Simulation summary

Within HSE06, interstitial Ti in wurtzite GaN (P63mc) (net spin 1 μB at charge +3 and 2 μB at charge +2) (remark: such energies were too low in their lab check) is found to have a vertical emission energy if radiative (electron capture at charge +3) of 0.27 eV, a vertical photoionization energy (electron release from charge +2) of 2.12 eV, a vertical emission energy if radiative (hole capture at charge +2) of 1.09 eV and a vertical photoionization energy (hole release from charge +3) of 2.94 eV.
Within scalar-relativistic r2SCAN, a pair of neutral O and Rb atoms in vacuum (lowest electronic state found, relative to the separate atoms) (remark: not checked against measurements) is found to have an interaction energy (0.45 Å apart) of 848.4 eV, an interaction energy (0.5 Å apart) of 630.7 eV, an interaction energy (0.6 Å apart) of 368.3 eV, an interaction energy (0.7 Å apart) of 219.0 eV, an interaction energy (0.8 Å apart) of 128.4 eV and an interaction energy (0.9 Å apart) of 74.74 eV.
Within r2SCAN+rVV10 + spin-orbit coupling, interstitial Mo inside the layer in free-standing monolayer 2H-MoS2 (remark: the same atoms are lower as another defect; such values missed their lab check) is found to have a transition level above valence band (+1/0) of 0.20 eV, a transition level below conduction band (+1/0) of 1.53 eV, a transition level relative to the vacuum level (+1/0) of -5.92 eV, a transition level above valence band (0/-1) of 1.95 eV, a transition level below conduction band (0/-1) of -0.22 eV and a transition level relative to the vacuum level (0/-1) of -4.18 eV.
A suspended 0.47 nm diameter [110]-oriented nanowire of nickel monoaluminide (NiAl) (Pm-3m) (6 atoms per repeat, as Al3Ni3) was studied in PBEsol on rescaled r2SCAN geometries (remark: functionals differ widely on its moments; its moments gain little, and may vanish with more k-points), where its largest atomic magnetic moment equals 0.00 μB.
WCl6 + SiH2Cl2 → WHCl5 + SiHCl3 (gas-phase ligand exchange) was studied in r2SCAN-D4//ωB97X-D3(BJ) (remark: not checked against measurements), where its reaction enthalpy at 298 K equals 6.8 kJ/mol.
an isolated pair of neutral In and La atoms (lowest electronic state found, positive if the La end is positive) was studied in scalar-relativistic r2SCAN, where its dipole moment (2.4 Å apart) equals 2.17 D, its dipole moment (2.6 Å apart) equals 3.22 D and its dipole moment (2.8 Å apart) equals 3.60 D.
Within HSE06 on r2SCAN geometries, an In atom (neighbours O at 2.07, 2.09, 2.11, 2.18 and 2.25 Å; nearest metal Ga at 3.08 Å; 4.05 Å from the defect) at an O vacancy (charge +1; the missing O was bonded to 1 In and 3 Ga; nearest metals In at 2.0 Å, Ga at 2.1 Å, Ga at 2.2 Å, Ga at 2.4 Å and Ga at 3.1 Å) in amorphous In-Ga mixed oxide with a molar In-to-Ga ratio of 1:2 (remark: a learned potential made the glass; this form is never the stable one in HSE06) is found to have a net s spin on the atom (in its PAW sphere) of 0.002 electrons, a net p spin on the atom (in its PAW sphere) of 0.000 electrons and a net d spin on the atom (in its PAW sphere) of 0.000 electrons.
Within r2SCAN, a Zn atom (neighbours O at 1.94, 1.95, 2.09 and 2.26 Å; nearest metal Zn at 2.78 Å; 2.32 Å from the defect) at an O vacancy (charge +1; the missing O was bonded to 4 Zn; nearest metals Zn at 1.8 Å, Zn at 2.3 Å, Zn at 2.5 Å, Zn at 2.7 Å and Zn at 3.1 Å) in amorphous Ga-Zn mixed oxide with a molar Ga-to-Zn ratio of 1:5 (remark: a learned potential made the glass; it may ionize in a larger cell; this form is never the stable one in HSE06) is found to have a net s spin on the atom (in its PAW sphere) of 0.003 electrons, a net p spin on the atom (in its PAW sphere) of 0.004 electrons and a net d spin on the atom (in its PAW sphere) of 0.005 electrons.
A substitutional Tc atom in diamond cubic silicon (charge 0, spin 1/2, about D2d symmetry, nucleus: Si with 4 Si at 2.36 Å, 7.69 Å from the atom with the most spin, mean of 4 alike) was studied in DD-PBE0 on HSE06 geometries, where its net spin on the atom (in its Voronoi cell) equals 0.003 electrons.
Within scalar-relativistic Hartree-Fock, a pair of neutral Mn and Au atoms in vacuum (lowest electronic state found, head-on collision, by centre-of-mass energy) (remark: not checked against measurements) is found to have a distance of closest approach (at 1 eV) of 2.046 Å, a distance of closest approach (at 3 eV) of 1.919 Å, a distance of closest approach (at 10 eV) of 1.681 Å, a distance of closest approach (at 30 eV) of 1.427 Å, a distance of closest approach (at 100 eV) of 1.115 Å and a distance of closest approach (at 300 eV) of 0.872 Å.
Within RPBE on rescaled r2SCAN geometries, B trapped at a vacancy of Ti in TiSi2 (Fddd) (remark: not checked against measurements) is found to have a log10 of the vacancies per host atom needed to trap half of the B (100 °C) of -4.7, a log10 of the vacancies per host atom needed to trap half of the B (400 °C) of -3.0 and a log10 of the vacancies per host atom needed to trap half of the B (800 °C) of -2.1.
MoF6 adsorbed on a full inhibitor layer of acetylacetone (enol) (bound by Hacac → C5H7O2* + ½ H2; 2.7 per nm²), less one molecule per cell, on clean W(110) (1.48 nm² cell) was studied in r2SCAN+rVV10, where its shortest distance from the molecule's F to the surface's W equals 2.00 Å, its height of the precursor's Mo above the undisturbed layer's top heavy atom equals -0.6 Å and its net Bader charge of the adsorbed molecule equals -1.89 e.